Computed values

With hybrid DFT (HSE06), we obtain for the (11-20) surface of Zn2AsBr [R3m] (8.1 Å film) a valence band maximum below the vacuum level of 5.7 eV.
With HSE06@PBE, we obtain for ZnSrBaTeO6 [#216] a computed electronic band gap of 2.8 eV.